DFT results

formula	space group	case	method	remark	calculated bandgap [eV]
trigonal Ca3P2	P-3m1	-	DFT-HSE06	-	1.62
VGeAs	I4mm	-	DFT-HSE06	-	0.00
RuCuAl2	R3m	on the lattice of AgCuAl2	DFT-r2SCAN	-	0.00
Fe3PbGe2	P-6m2	on the lattice of Fe3Sn2Pb	DFT (LDA)	-	0.00
trigonal Bi4As2Se3	P-3m1	uniaxial strain ε = -1% along [1-100]	HSE06+D3	-	0.80
rhombohedral MoSeTe	R3m	(0001) biaxial strain, ε = +1.5%	DFT-HSE06	-	1.02
orthorhombic HfMoGe	Pnma	(100) biaxial strain, ε = +3%	DFT-HSE06	-	0.00
InBiO4	Cmmm	-	vdW-DF2	-	0.00
Sn3GeO8	P-4m2	at 5 GPa	DD-r²SCANH	-	4.40
monoclinic SbP5	Cm	-	r²SCAN+D4	-	0.41
CsMg4PAs2	P4/mmm	at 4.5 GPa	DFT-HSE06	-	1.58
orthorhombic HfZrSi	Ima2	-	r²SCAN+SOC	-	0.00
trigonal SrAl2Si2O8	P-3	-	DFT-r2SCAN	-	5.60
orthorhombic TaTiMo2	Cmmm	same cell size and shape as TaWMo2	optB86b-vdW	-	0.00
tetragonal AgHg2GaS4	I-42m	-	BLYP	doubtful: the gap is so narrow that the bands may be crossed or inverted	0.04
tetragonal Fe2Pd3Ag	P4/mmm	-	HSEsol	-	0.00